Simulation summary

## RuFe (space group Cmmm), at 16 gigapascals
LDA (VWN) results
total magnetic moment per atom: 1.4 Bohr magnetons per atom